Task: estimate the LDA result for (Ca, Mo) co-doped monoclinic ZrO2 (P21/c) with 6.25% Ca and 6.25% Mo on the cation sites (relaxed lattice parameters and positions (zero stress), one Zr28Ca2Mo2O64 SQS, no configurational averaging) (remark: not checked against measurements).
Answer: average high-frequency dielectric constant ε_∞ 5.53

Q: What does r2SCAN+rVV10 give for Sc+V co-substituted HfO2 with the tetragonal P42/nmc structure (cation-site fractions: 3.12% Sc, 3.12% V) (relaxed lattice parameters and positions (zero stress), one Hf30ScVO64 SQS, no configurational averaging) (remark: not checked against measurements; the cell is held, and may deform if free)?
A: The average high-frequency dielectric constant ε_∞ is 4.82.

Task: estimate the LDA result for 3.12 cat.% Mg-doped tetragonal HfO2 (P42/nmc) with 1.56% compensating plus 1.56% uncompensated vacancies on the O sites (relaxed lattice parameters and positions (zero stress), one Hf31MgO62 SQS, no configurational averaging) (remark: not checked against measurements; the cell is held, and may deform if free; the atoms moved further after the cell was relaxed, which leaves some stress).
Answer: average high-frequency dielectric constant ε_∞ 5.38

Task: estimate the LDA result for Si+Ce co-substituted HfO2 with the tetragonal P42/nmc structure (cation-site fractions: 3.12% Si, 3.12% Ce) (relaxed lattice parameters and positions (zero stress), one Hf30SiCeO64 SQS, no configurational averaging) (remark: not checked against measurements; the tetragonal cell is distorted, and is tetragonal only on average).
Answer: average high-frequency dielectric constant ε_∞ 5.19

Q: What does r2SCAN give for anion-doped polar o-HfO2 with 3.12% of the anion sites occupied by C and 3.12% of the O sites vacant as charge compensation (fully relaxed Hf32C2O60 supercell) (remark: not checked against measurements)?
A: The average high-frequency dielectric constant ε_∞ is 5.28.

Task: estimate the r2SCAN+rVV10 result for gadolinium- and germanium-doped Pca2_1 Hf0.5Zr0.5O2 with the two dopants on 6.25% and 3.12% of the cation sites respectively and 1.56% of the O sites vacant for charge compensation (relaxed lattice parameters and positions (zero stress), one Zr15Hf14Gd2GeO63 SQS, no configurational averaging) (remark: not checked against measurements).
Answer: average high-frequency dielectric constant ε_∞ 4.82

Q: What does r2SCAN give for (Sr, Ta) co-doped monoclinic HfO2 (P21/c) with 3.12% Sr and 6.25% Ta on the cation sites (relaxed lattice parameters and positions (zero stress), one Hf29Ta2SrO64 SQS, no configurational averaging) (remark: not checked against measurements)?
A: The average high-frequency dielectric constant ε_∞ is 4.59.

Task: estimate the HSE06 result for (Sr, Nb) co-doped monoclinic HfO2 (P21/c) with 3.12% Sr and 6.25% Nb on the cation sites (relaxed lattice parameters and positions (zero stress), one Hf29Nb2SrO64 SQS, no configurational averaging) (remark: not checked against measurements).
Answer: average high-frequency dielectric constant ε_∞ 4.34